DFT results

| Formula | Symmetry | Theory | Remark | ρ0λ along c [10⁻¹⁶ Ω m²] |
|---|---|---|---|---|
| Ca1 Ga3 Zn1 | I-4m2 | DFT-r2SCAN | - | 38.27 |
| ZrNi2Si2 | I4/mmm | DFT-r2SCAN | - | 7.012 |
| Al1 Pd2 Sr1 Ti1 | I-4m2 | DFT-r2SCAN | - | 26.56 |
| B2 Ba1 Ir1 Rh1 | I-4m2 | DFT-PBEsol | doubtful | 38.99 |